formula  system  method  remark  residual outward E$_{trans}$ of escaped TiO$_{2}$ (est., E$_{recoil}$ = 15.93 eV) [eV]  residual outward E$_{trans}$ of escaped TiO$_{2}$ (est., E$_{recoil}$ = 17.03 eV) [eV]  residual outward E$_{trans}$ of escaped TiO$_{2}$ (est., E$_{recoil}$ = 21.62 eV) [eV]  residual outward E$_{trans}$ of escaped TiO$_{2}$ (est., E$_{recoil}$ = 30.86 eV) [eV]
fluorinated anatase TiO2(001), with 4.7 terminal F per nm²  recoil ejection of Ti from the surface, kick along the outward normal to the Ti atom, which has 5 Ti-O bonds to the surface and lies 1.67 Å below the highest atom, 1.28 nm² cell at 0 K  r2SCAN molecular dynamics  not checked against measurements; the free atom's calculated spin isn't the real one's  0.19  1.18  4.72  9.76